Computed values

K4Br3F in Pm-3m | PET-OMAD-S (machine-learned potential) (remark: doubtful: the cell and its end members may not have kept one structure) | energy of mixing from KF and KBr in the Fm-3m structure 95.05 meV/atom